Computed values

compound, system, method, remark, "solute segregation energy, referenced to a substitutional site in bulk RuAl (negative values favour segregation) [eV]"
Cu substituting for Al at the Σ5 (210)[001] symmetric tilt grain boundary in CsCl-type RuAl, "substituting on the most open Al site, one solute atom per 1.19 nm²", r²SCAN, not checked against measurements, -0.35